Calculated properties

Ra2AlNbO6 (space group Fm-3m) | r2SCAN meta-GGA | net moment 0.0 μB/atom
CsCu(OH)2 (space group P2_1/c), (1 1 0) surface plane | r²SCAN+rVV10 | surface energy 0.3 J/m2
VV⁰ defect in cubic SiC with one tin atom in a back position at a strain of (−0.2, −0.2, −0.2)% | PBE spin-spin tensor | zero-field splitting D 1513 MHz
ThCr2Si2-type BaRu2As2 (space group I4/mmm) | DFT (PBE) | net moment 0.0 μB/atom
ordered Cs0.5Na0.5Pd2P2 (space group Pmc2_1), (1 0 0) surface plane | r2SCAN meta-GGA | surface energy 0.3 J/m2
SbO(PO4) (space group C2/c) | PET-OMat, on slabs that it relaxed and DFT didn't | mean surface energy of the equilibrium shape, from slabs that a learned potential alone relaxed 0.82 J/m² | share of the equilibrium shape on its main form of face, from slabs that a learned potential alone relaxed 56 % | flatness of the equilibrium shape, from slabs that a learned potential alone relaxed 1.11 | elongation of the equilibrium shape, from slabs that a learned potential alone relaxed 1.08 | sphericity of the equilibrium shape, from slabs that a learned potential alone relaxed 0.87
Hf2CuAl5 (space group P4/mmm) | r2SCAN meta-GGA | density 7.11 g/cm³ | energy above competing phases 28 meV/atom | cohesive energy 4.77 eV/atom | states at Fermi level 0.28 per eV per atom
Mg2Ga (space group I4/mmm) | r2SCAN meta-GGA | net moment 0.0 μB/atom
BaPd2Ga2 (space group P2_1/c) | r2SCAN meta-GGA | net moment 0.0 μB/atom
U2SiAs (space group Cmcm) | r2SCAN meta-GGA | energy of formation -0.7 eV/atom
ScAu2In (space group Fm-3m) | r²SCAN+rVV10 | computed band gap 0.0 eV
ErNbRu2 (space group Fm-3m) | DFT (PBEsol) | energy of formation -0.3 eV/atom
ZrPS (space group Immm) | DFT (PBE) | computed band gap 0.0 eV
NiPtGe (space group Pnma), (1 0 1) surface plane, NM calculation | r2SCAN meta-GGA | surface energy 1.4 J/m2
Pb2SeCl2 (space group P-3m1), interstitial H | the study of a defect (r²SCAN+rVV10, against HSE06's band edges) | formation energy of interstitial H⁺ at the valence-band top 0.19 eV | defect's formation energy in mid-gap, under the growth that favours it 1.28 eV
ZnTe co-doped with 10^19.8 cm⁻³ Sb and 10^17.5 cm⁻³ S and grown at 1000 °C with an anion share of 0.2 | VASP (PBEsol) | log10 of the holes per cm³ 19.80 | log10 of the compensating charge per cm³ 15.47 | log10 of the solubility per cm³ 19.87 | supersaturation -0.0375 eV
ThPtGaGe2 (space group I4mm) | r²SCAN+rVV10 | density 10.98 g/cm³ | cohesive energy 5.46 eV/atom | states at Fermi level 0.30 per eV per atom
MOF-74(Mg) with 1 out of 6 Mg atoms replaced by Ni and F on the aromatic rings | Our DFT code (rVV10) | binding of PH3 97.6 kJ/mol | density 1.07 g/cm³ | largest sphere that fits 11.3 Å | largest sphere that passes 9.8 Å
TlZr2BI2 (space group P-3m1) | r2SCAN meta-GGA | energy of formation -0.8 eV/atom
Li2RaBaH6 (space group P4/mmm) | r2SCAN meta-GGA | net moment 0.0 μB/atom
Cs2LiRhI6 (space group P-3m1) | HSE06 hybrid DFT | computed least direct gap 2.23 eV
CuI doped to 10^16.5 cm⁻³ with lithium and grown at 200 °C with the anion chemical potential a fraction 0.7 of the way from the anion-poor to the anion-rich limit | HSE (33% exact exchange) defect energies in mass action | log10 of the holes per cm³ 19.54 | supersaturation -0.350 eV
Ba2Rh3IrP4 (space group P-4m2), (001) surface, another cut | r2SCAN meta-GGA | surface energy 0.8 J/m2
WS2: monolayer WS2 with 3 S removed, structure 4a26b2 | Our DFT code (PBEsol) | energy from the start -0.29 eV
BaPd (space group P63/mmc), (10-10) surface | DFT (PBE) | surface energy 0.5 J/m2
Os3Pd on Os(0001) at 150 °C and 100 Pa | Our DFT code (PBE) (remark: counted from water less hydrogen) | energy of adsorbed O -0.43 eV
CsCdScTe3 (space group Cmcm) | r²SCAN+rVV10 | volume 35 Å³/atom
Ba3S4I2 (space group C2/c) | HSE06 hybrid DFT | computed band gap 3.2 eV
Na3LiMo2O8 (space group R-3m) | r2SCAN meta-GGA | net moment 0.0 μB/atom
MgCd3S3Te on InAs at −2.5% strain, cation first | HSE06 with PBE spin-orbit shift and PBE potential alignment (remark: positive if it keeps its carrier in the second material) | valence band offset 1.55 eV | conduction band offset 0.0347 eV
Si2(CN2)N2 (space group Aea2) | r²SCAN, with faces that a learned potential relaxed and DFT didn't | formation energy of a 5 nm particle, from slabs that a learned potential relaxed and DFT didn't -0.571 eV per atom
aluminate sodalite Ca4Al6O12S | r2SCAN meta-GGA | net moment 0.0 μB/atom